We ran HSE06 on a (001)-oriented SrFeP2O7 surface [P2_1/c] (top layer O, then Sr, from the bulk band edges) and found that its electron affinity is 1.53 eV.

When the (011) surface of Y2Rh2In [Immm] (ending in Y over Rh) is calculated with r2SCAN, the surface energy is 1.34 J/m².

When Mg on Cu's site in Cu2WO4 [P-1] (site 2i at 0.22 0.7 0.4, in the growth that favours it most) is calculated with r2SCAN with HSE06 band edges (remark: further charges may be stable), the formation energy with Fermi level at valence band top (charge +1) is 0.28 eV, the formation energy with Fermi level at valence band top (charge 0) is 1.95 eV and the formation energy with Fermi level at valence band top (charge -1) is 4.83 eV.

We ran r2SCAN+rVV10 with HSE06 band edges on a native Ag interstitial in Ag3TaS4 [P-43m] (in the growth that favours it most) (remark: further charges may be stable) and found that its formation energy with Fermi level at valence band top (charge +1) is -0.20 eV and its formation energy with Fermi level at valence band top (charge 0) is 1.63 eV.